First-principles data

Q: What does r2SCAN+D3(BJ) give for Br₂HY [P6₃/mmc] ((0001)-plane biaxial strain: -2.4%)?
A: The lowest optical phonon at the zone centre (negative if imaginary) is 18.06 cm⁻¹.

Q: What does PET-OMat-S (machine-learned potential) give for the scandium niobium gallium carbide Sc₂NbGaC [P4/mmm]?
A: The bulk modulus is 120 GPa.